{"formula": "hydrogen-terminated silicon (111) with one hydrogen atom on every surface atom", "case": "band of the Si-H stretch of SiH bonded to three Si (4 modes per cell) at the reacting site before the step Si-H* + MoO2Cl2 → Si-MoO2Cl* + HCl, cell area 1.2 nm²", "xc": "GGA-PBEsol", "remark": "not checked against measurements", "infrared intensity (per cell, field normal to the surface) [km/mol]": 46}